First-principles data

## Cr₅Fe₃(010) surface (Cmmm), 9.9 Å film
PBEsol results
remark: doubtful
magnetic moment: 0.74 μB/atom

## Ti2V4W3 (P-3m1), (10-11) surface, 10.2 Å film
vdW-DF-C09 results
magnetic moment: 0.30 μB/atom

## Co₃Fe₄Ni₂Pt(010) surface (Amm2), 3.6 Å film
PBEsol results
magnetic moment: 1.90 μB/atom

## Se₆Sn₂V (C2/m)
BEEF-vdW results
magnetic moment: 0.13 μB/atom

## Co₄Ir₃Pt(110) surface (P4mm), 5.6 Å film
PBEsol results
magnetic moment: 0.83 μB/atom

## F₆FeLiRa(112̄0) surface (P312), 5.3 Å film
r2SCAN results
magnetic moment: 0.56 μB/atom

## Pt2Fe2NiSi2 (Cm)
r2SCAN results
magnetic moment: 0.83 μB/atom

## BaF₈Mo₂(010) surface (Immm), 4.2 Å film
PBEsol results
remark: not the ground state
magnetic moment: 0.55 μB/atom

## Al₅Co₄Mn(110) surface (P4/mmm), 6.0 Å film
HISS results
magnetic moment: 0.92 μB/atom

## ClI₃O₄Pu₄ (I4mm)
HSE06 results
magnetic moment: 1.67 μB/atom

## Co₃Pt₅(110) surface (P4/mmm), 5.7 Å film
PBEsol results
magnetic moment: 1.00 μB/atom

## Al₄Fe₇Ga (P3̄m1)
LDA results
magnetic moment: 1.14 μB/atom